Computed values

Compound & Symmetry & Case & Functional & Remark & Result \\
\hline
adsorbed SiI3CH3 on Si-terminated C54-TiSi2(111) & - & - & rev-vdW-DF2 & this method missed its lab check & adsorption energy (negative if bound) -0.68 eV; formation energy (against CH4(g), SiH4(g), HI(g) and H2(g)) -2.64 eV \\
ScF3(100) at its fivefold site & - & reaction Sc* + F* + HI(g) → ScI* + HF(g) at a top Sc atom (originally bonded to 5 F), 1.62 nm² cell & r2SCAN+rVV10 & not checked against measurements & reaction energy of the ligand's uptake 0.00 eV \\
wurtzite GaN with Sc on 50% of the cation sites & - & (0001) film at -3% biaxial strain, one quasi-random Ga24Sc24N48 cell, single domain & LDA & the same calculation in r2SCAN+rVV10 missed its lab check & piezoelectric constant d33,f of a clamped film (along its normal) 6.85 pm/V \\
diffusion of the O vacancy along the (01-12) twin boundary in corundum Al2O3 & - & charge state 0 & HSE & not checked against measurements; not relaxed in its magnetic state & segregation energy from the same defect in bulk Al2O3 (negative if bound) -0.13 eV \\
a-InGaZnO4 (cooling rate 270 K/ps) & - & Ga atom (bonded to 4 O; 2.99 Å from the defect) at interstitial H (charge +1; as a hydroxyl; nearest metals Zn at 2.5 Å, Zn at 2.5 Å, In at 2.7 Å, Ga at 3.0 Å and Ga at 3.0 Å) & LAK on r2SCAN geometries & such values missed their lab check; a learned potential made the glass & quadrupole coupling C_Q of ⁷¹Ga -6.5 MHz \\
clean ruthenium (0001) surface & - & HfI4 adsorbed, slab cell with a surface area of 1.01 nm² & transition-state theory on rev-vdW-DF2//r2SCAN+rVV10 & this method missed its lab check on desorption & Arrhenius activation energy of molecular desorption (250 °C) 4.90 eV; log10 of the rate constant of molecular desorption in s⁻¹ (150 °C) -40.9; log10 of the rate constant of molecular desorption in s⁻¹ (250 °C) -29.7; log10 of the rate constant of molecular desorption in s⁻¹ (350 °C) -22.1; log10 of the rate constant of molecular desorption in s⁻¹ (450 °C) -16.7 \\
an O vacancy with added H near the interface of amorphous HfO2 on amorphous In3GaZn2O8 & - & 0.1 Å into the amorphous HfO2 from interface 1 & HSE & one site in one model; the passivant doesn't stay bonded at the defect & net spin moment (charge state +2) 1 μB; length of the H atom's shortest bond, to O (charge state +2) 0.962 Å; intrinsic atomic orbital (IAO) charge of the H atom (charge state +2) 0.36 e; largest Hirshfeld spin of one atom, on In (charge state +2) 0.34 μB \\
an extra Cl atom in amorphous Ti35Si22N43 & - & in one cell, at the highest saddle of the easiest endless path, with nearby atoms Ti 2.28, Si 2.48, Ti 2.53, N 2.55, N 2.60, Ti 2.63, Ti 2.68 Å away, without zero-point energy & RPBE on rescaled r2SCAN geometries & not checked against measurements; for H in metallic glasses such barriers are mostly above the measured ones; a learned potential made the glass & activation energy of permeation (per atom, from Cl2 gas) 2.29 eV \\
clean tungsten (110) surface & - & reaction Hf(NMe2)4 → Hf(NMe2)3* + NMe2* (Hf(NMe2)4 = tetrakis(dimethylamido)hafnium) at a full inhibitor layer of butylphosphonic acid (bound by BuPO3H2 → PC4H10O3* + ½ H2; 5.4 per nm²), less one molecule per cell,, slab cell with a surface area of 1.48 nm² & rev-vdW-DF2//r2SCAN+rVV10 & not checked against measurements; from a constrained structure, not a true saddle; the inhibitors move aside, over an unknown barrier; the reference layer relaxed to a lower form & transition-state energy (relative to the separated reactants) 8.14 eV; activation barrier (from the adsorbed state) 8.74 eV; shift of the transition-state energy by the inhibitor (inhibited less uninhibited surface, each at its best site) 11.14 eV \\
free-standing (101) slab of tetragonal (P42/nmc) HfO2 with 5 cation layers & - & Miller indices referred to a 3.6 × 3.6 × 5.2 Å cell, 3 NH3 adsorbed per 45 Å² surface cell on each side & r2SCAN+rVV10 & not checked against measurements; it may have no barrier to the lower form; sensitive to the arrangement of H; only metastable; the k-mesh can miss a band edge & electron affinity (from the bulk band edge, mean of both faces) 0.04 eV \\
H-terminated Si(111) with one H per top-layer Si atom & - & etch step (*Si)SiHF2 → *SiF + SiHF(g) (SiHF leaving), A = 1.15 nm² per surface cell & HSE06-D3(BJ)//r2SCAN+rVV10 & r2SCAN+rVV10 missed its lab check on desorption & reaction energy (to the separated products) 2.98 eV \\
bare wurtzite ZnO(10-10) & - & ordered monolayer of the thiol C10H5F17S (R-SH → RS* + H*, R = 1H,1H,2H,2H-perfluorodecyl, H* on a surface anion), 2.39 molecules per nm², 2 per cell & BEEF-vdW on rev-vdW-DF2 geometries & not checked against measurements & reaction energy per molecule (from the uncoated surface and the gas, negative if favourable) -2.56 eV \\
tantalum disilicide (TaSi2) & No. 180 & nickel hopping between interstitial positions & PBEsol on r2SCAN geometries & not checked against measurements & migration barrier (along [100]) 2.31 eV; migration barrier (in all three dimensions) 2.56 eV; solution energy at the highest saddle (against bulk Ni) 3.41 eV \\
gas-phase dissociative electron attachment e⁻ + InMe2(nPr) → InMe(nPr)⁻ + CH3 & - & - & r2SCAN-D4//ωB97X-D3(BJ) & not checked against measurements & thermochemical threshold energy at 0 K 1.24 eV \\
inward carbon diffusion at WSi2(112) (tetragonal phase, Si-terminated) & - & 1.2 × 10¹⁴ C atoms/cm², migration from the most favorable site no deeper than 2.15 Å to the most favorable one 2.15–4.3 Å deep & BEEF-vdW on rescaled rev-vdW-DF2 geometries & not checked against measurements; the saddle leads to a state with a displaced host atom & overall barrier (without zero-point energy) 1.66 eV \\
O vacancy near the o-Hf0.5Zr0.5O2(100)/a-SiO2 interface & - & 5.7 Å into the orthorhombic Hf0.5Zr0.5O2 from interface 2, at a site bonded to 2 Hf + 1 Zr, Fermi level at the VBM of orthorhombic Hf0.5Zr0.5O2, against O2 molecules & HSE & one site in one model; not checked against measurements & formation energy (charge 0) 6.38 eV; formation energy (charge -1) 11.44 eV; formation energy (charge -2) 16.38 eV \\